DFT results

fluorinated α-Al2O3(1-102) (8.2 terminal + 8.2 bridging F nm⁻²), recoil ejection of AlF3 from the surface, 9.952 eV recoil along the outward surface normal applied to AlF3 as a unit, bridging ligands included, 3 Al-O and 4 F-Al surface bonds, Al 1.57 Å beneath the topmost atom, 1.22 nm² supercell, T = 0 K, single MD trajectory by r2SCAN molecular dynamics (remark: may be off, as the trajectory didn't conserve energy well) -> magnetic moment within the AlF3's atomic spheres (at 159.21 fs) 0.00 μB, magnetic moment within the AlF3's atomic spheres (at 201.02 fs) 0.00 μB, magnetic moment within the AlF3's atomic spheres (at 248.85 fs) 0.00 μB